First-principles data

PBEsol predicts that Tl4Pt2S2TeSe in Cm (on the lattice of Cs4Pt2S2TeSe) has a lowest optical-branch frequency at the BZ center (negative for an imaginary mode) of 11.94 cm⁻¹. PET-OMat-S (machine-learned potential) predicts that LaZn3Si in I4mm has a lowest optical-branch frequency at the BZ center (negative for an imaginary mode) of 87.78 cm⁻¹.